- InGaZnO<sub>4</sub> (space group R3m) doped with 3.1×10²¹ cm⁻³ Sc on 25% of the In sites, Ga and Zn on separate crystal planes, periodically arranged neutral dopants, cell fixed to the undoped r2SCAN one, spin-orbit interaction omitted: r2SCAN meta-GGA (remark: not checked against measurements) center of gravity of the scandium d level in the conduction band referenced to the valence band maximum 5.01 eV, E<sub>bottom</sub>(Sc d level in CB) − E<sub>V</sub> 4.53 eV, upper edge of the scandium d resonance in the conduction band with respect to the valence-band maximum 5.45 eV, electron filling of the scandium d level resonant with the conduction band 0.0 %, Sc site-projected character of the CB-resonant Sc d state 68 %